Simulation summary

1. non-crystalline In-Ga oxide of metal composition In:Ga = 1:2, Ga atom (bonded to 4 O; 2.51 Å from the defect) at interstitial H (charge -1; as a hydroxyl; nearest metals Ga at 2.5 Å, In at 2.7 Å, Ga at 2.8 Å, Ga at 3.0 Å and In at 3.1 Å): DFT-r2SCAN (remark: not checked against measurements; a learned potential made the glass; metals trap two of the electrons, and in HSE06 such forms are almost never as stable as charge +1; without the cell's charged background, about 0.2 eV higher per unit of positive charge; with the core hole its sign may differ) initial-state gallium 1s core-electron binding energy minus its mean value in the film without defects -0.16 eV, change in the atom's initial-state Ga 1s binding energy on introducing the defect 0.04 eV
2. otherwise hydrogen-covered GaN(0001) surface, reaction SiH2Cl2(g) + NH2* → NH(SiH2Cl)* + HCl(g) (exchange with a surface group; the molecule's Si atom gives one of its own H atoms to the leaving group, and takes the surface's) at a surface Ga atom, θ(H) = 3/4, H adsorbed on a neighbouring Ga atom, in-plane cell area 1.05 nm²: ωB97M-V//r2SCAN+rVV10 (remark: not checked against measurements; the surface rearranged as it relaxed) adsorption energy before reaction (negative if bound) -0.62 eV
3. Ga vacancy point defect near the junction of GaN(0001) and Al$_{0.25}$Ga$_{0.75}$N lattice-coherent with it in the plane, 4.2 Å into the GaN from interface 2 (N-face (000$\bar{1}$) GaN against Al$_{0.25}$Ga$_{0.75}$N), site bonded to 4 N: DFT-r2SCAN (remark: one site in one model; a metastable level in HSE06; a broken-symmetry spin state; the same calculation in HSE06 missed its lab check) E$_t$ − E$_v$ (+1/0), GaN 0.06 eV
4. overall reaction WF$_6$(g) + 3 CH$_3$CH(CH$_3$)OH(g) → W(s) + 3 CH$_3$C(CH$_3$)O(g) + 6 HF(g): RPBE//rev-vdW-DF2 (remark: this method missed its lab check, putting depositions too far uphill) ΔE$_{elec}$ of reaction 4.25 eV, Gibbs free energy of reaction at 200 °C and 1 bar partial pressure of each gas 0.21 eV, Gibbs free energy of reaction at 300 °C and 1 bar partial pressure of each gas -0.55 eV, Gibbs free energy of reaction at 400 °C and 1 bar partial pressure of each gas -1.31 eV
5. rock salt AlN with Sr on 8.33% of the cation sites and Si on 8.33% of the cation sites, stress-free, one quasi-random Al40Sr4Si4N48 cell: DFT (LDA) (remark: the same calculation in r2SCAN+rVV10 missed its lab check) relative energy (wurtzite phase = 0) 347.6 meV per formula unit
6. α-cristobalite SiO2(101) with 4.9 single silanols per nm², reaction O-Mn(C5H5)* + H2S → O-Mn(SH)* + CpH (co-reactant's ligand exchange; following O-H* + MnCp2 → O-Mn(C5H5)* + CpH; the grafted Mn is bonded to one O and one OH of the surface), 1.63 nm² cell: transition-state theory on ωB97M-V//r2SCAN+rVV10 (remark: r2SCAN+rVV10 missed its lab check on barriers; the reference surface isn't in its lowest form; the reference surface relaxed to a lower form) log₁₀ of the rate of crossing the barrier from the gas, per free site, in s⁻¹, at p = 1 Torr and T = 100 °C 0.1, log₁₀ of the rate of crossing the barrier from the gas, per free site, in s⁻¹, at p = 1 Torr and T = 200 °C 0.5, log₁₀ of the rate of crossing the barrier from the gas, per free site, in s⁻¹, at p = 1 Torr and T = 300 °C 0.8, log₁₀ of the rate of crossing the barrier from the gas, per free site, in s⁻¹, at p = 1 Torr and T = 400 °C 1.0, common logarithm of the rate constant in s⁻¹ for the adsorbed reactant to cross the barrier at 100 °C 4.0, common logarithm of the rate constant in s⁻¹ for the adsorbed reactant to cross the barrier at 200 °C 5.7
7. non-crystalline Ga-Zn oxide of metal composition Ga:Zn = 1:5, Zn atom (bonded to 4 O; 2.88 Å from the defect) at interstitial H (charge +1; as a hydroxyl; nearest metals Zn at 2.4 Å, Zn at 2.5 Å, Zn at 2.5 Å, Zn at 2.6 Å and Zn at 2.6 Å): LAK on r2SCAN geometries (remark: such values missed their lab check; a learned potential made the glass) nuclear quadrupole coupling constant C_Q of ⁶⁷Zn 15.1 MHz
8. step SiH$_2$I$_2$* → SiHI$_2$* + H* on Cl-precovered CsCl-type RuSi(110) (Ru/Si termination, 7.2 Cl nm⁻²), lateral cell area: 0.97 nm²: harmonic transition-state theory on rev-vdW-DF2 (remark: this method missed its lab check on clean surfaces' barriers; the layer rearranges into a higher form than its reference, and a lower one may exist; an adsorbed state may be short-lived; the surface itself rearranges) log10 of the forward rate constant in s⁻¹ at 200 °C 4.3, log10 of the forward rate constant in s⁻¹ at 300 °C 5.7, log10 of the forward rate constant in s⁻¹ at 400 °C 6.8